Simulation summary

DFT (PBE) run on FeNiSi (Cmcm) (remark: not the ground state) finished: net moment = 0.61 μB/atom
LAK run on zirconium titanate (C2/m), F on the O site (site 1 of 4), 1 of 24 replaced (remark: doubtful: it includes the strain energy of another functional's geometry) finished: substitution energy = 0.36 eV
PBE+D3(BJ) run on Hf₂ZrSe₆ (P3̄1m), two-dimensional (2D) nanosheet, 2L finished: mean distance to the nearest neighbour = 2.674 Å, height between the outermost atoms = 9.272 Å, mean spacing of the layers = 6.091 Å
DFT-LDA run on Ag (Fm-3m), (111) surface, 7.2 Å film (remark: doubtful) finished: density of states within about 0.2 eV of the Fermi level = 0.313 states/eV per atom
r2SCAN+rVV10 run on WMo₂TaN₄ (P6̄m2), Sn on the Mo site, 1 of 8 replaced finished: density of states within about 0.4 eV of the Fermi level = 0.299 states/eV per atom
optB86b-vdW run on marcasite-type FeSe2 (Pnnm), neutral Fe interstitial, 24-atom cell (remark: doubtful) finished: calculated gap between filled and empty levels = 0.000 eV
PW91 run on W₃Mo₂ (C2/m), (001) face, 5.0-Å-thick slab finished: density of states within about 0.2 eV of the Fermi level = 0.985 states/eV per atom
r2SCAN meta-GGA run on GaAl₂InO₆ (R3), neutral Ga-on-Al antisite defect (site 2 of 2), simulation box of 40 atoms finished: mean outward shift of the defect site's first shell of neighbours = 0.054 Å, largest shift of a host atom = 0.068 Å